{"formula": "K3Y3TiSe8", "sg": "R-3m", "xc": "HSE", "calculated energy gap [eV]": 1.78}
{"formula": "CaTiTa(PO4)3", "sg": "R3c", "xc": "r²SCAN+U", "volume per atom [Å3/atom]": 13.4}
{"formula": "Cu4Au4Zn", "sg": "I4/mmm", "xc": "r²SCAN", "ΔEf [eV/atom]": -0.09}
{"formula": "Cs2V2O(PO4)2", "sg": "P-1", "xc": "r²SCAN+U", "ΔEf [eV/atom]": -2.50}
{"formula": "Ba2CeThN4", "sg": "P2/m", "xc": "r²SCAN", "ΔEf [eV/atom]": -1.31}
{"formula": "KCo2S2", "sg": "I4/mmm", "xc": "r²SCAN", "C11 [GPa]": 124, "C12 [GPa]": 30.4, "C13 [GPa]": 25.4, "C33 [GPa]": 77.2, "C44 [GPa]": 22.7, "C66 [GPa]": 31.8}
{"formula": "KAg2", "sg": "P63/mmc", "xc": "r²SCAN", "reflectance at 450 nm [%]": 63, "reflectance at 550 nm [%]": 61, "reflectance at 633 nm [%]": 56, "reflectance at 650 nm [%]": 55}
{"formula": "MnH2Br6", "sg": "C2/c", "xc": "r²SCAN+U+rVV10", "shortest H–Br bond length [Å]": 1.45, "shortest Mn–Br bond length [Å]": 2.39}
{"formula": "BaRuN3", "sg": "Cmcm", "xc": "r²SCAN", "ρ × λ (worst axis) [×10⁻¹⁶ Ω m²]": 188}
{"formula": "LaNi3Au2", "sg": "P6/mmm", "xc": "r²SCAN", "volume magnetization μ0M [T]": 0.026, "P(EF) [%]": -34}
{"formula": "RaPa2S6", "sg": "P-31m", "xc": "r²SCAN+rVV10", "Pa 6d electron count per atom (filled states)": 2.7, "Pa 5f electron count per atom (filled states)": 1.6, "centroid of the occupied Pa 5f PDOS (E_VBM = 0) [eV]": -1.00, "S 3p electron count per atom (filled states)": 4.5, "centroid of the occupied S 3p PDOS (E_VBM = 0) [eV]": -1.52}
{"formula": "C20H12F4N2", "sg": "P21/c", "xc": "r²SCAN+rVV10", "average Bader volume per C atom [Å3]": 9.9, "average Bader volume per H atom [Å3]": 6.1, "average Bader volume per N atom [Å3]": 15.3, "average Bader volume per F atom [Å3]": 15.1}